First-principles data

At the r2SCAN level, a Ga atom (neighbours O at 1.80, 1.88 and 1.90 Å; H at 1.58 Å; nearest metal Zn at 3.23 Å; 1.58 Å from the defect) at an O vacancy holding one H (charge -1; as H on metal; the missing O was bonded to 2 Ga and 1 Zn; nearest metals Zn at 1.6 Å, Ga at 1.8 Å, Ga at 1.9 Å, Zn at 3.2 Å and In at 3.3 Å) in amorphous InGaZnO4 (remark: not checked against measurements; a learned potential made the glass; it may ionize in a larger cell; metals trap two of the electrons, and in HSE06 such forms are almost never as stable as charge +1; without the cell's charged background, about 0.2 eV higher per unit of positive charge; with the core hole its sign may differ) shows an initial-state Ga 1s core-level binding energy shift relative to the Ga average in the defect-free film of 0.09 eV and an initial-state contribution to the Ga 1s binding energy shift, referenced to the same atom with no defect present of -0.01 eV.